{"formula": "(11-20) rhombohedral CsAcS2 surface", "sg": "R3m, #160", "case": "8.8 Å thick layer", "xc": "PBEsol", "computed smallest direct gap [eV]": 2.512}
{"formula": "(100) orthorhombic Ga2AsSb surface", "sg": "Pmn21, #31", "case": "10.4 Å thick layer", "xc": "HISS", "computed smallest direct gap [eV]": 1.425, "experimental value": "bulk GaAs0.5Sb0.5 (alloy, F-43m): band gap 0.81 eV"}
{"formula": "monoclinic SnZnO2", "sg": "Pm, #6", "xc": "PBEsol", "computed smallest direct gap [eV]": 1.291}
{"formula": "Cs2Tl3Cl5", "sg": "C2/m", "case": "(100) surface, 6.7 Å film", "xc": "HISS", "computed smallest direct gap [eV]": 4.574}